Calculated properties

With r2SCAN, we obtain for the 57Fe Mössbauer parameters of La$_6$FeAg$_2$ intermetallic (P2$_1$/c) a δ(Fe) relative to α-Fe of -0.70 mm/s, a quadrupole splitting ΔE$_Q$ of Fe of 0.32 mm/s, a Fe-site V$_{zz}$ of 1.90 ×10²¹ V/m² and an asymmetry parameter of the electric field gradient at Fe of 0.25.
Calculations on Fe$_2$P$_2$O$_7$·2H$_2$O (P2$_1$/c) with r²SCAN+U shifted to the HSE06 gap yield a n(0) of 1.65, a high-frequency relative permittivity of 2.73, a RI at 589 nm of 1.67, a Δn (long-wavelength limit) of 0.016, a 589 nm birefringence of 0.016 and an Abbe's number of 60.
Calculations on CaPt$_3$Si$_2$ (calcium platinum silicide) (C2/m) with r2SCAN yield a 3d-projected local density of states at the Fermi level per eV per calcium atom of 0.24, a 5d-projected local density of states at the Fermi level per eV per platinum atom of 0.27 and a 3p-projected local density of states at the Fermi level per eV per silicon atom of 0.33.
Calculations on LiSbS$_2$ (C2/c) with GW (G0W0@r²SCAN) yield a calculated band gap E$_g$ of 1.20 eV.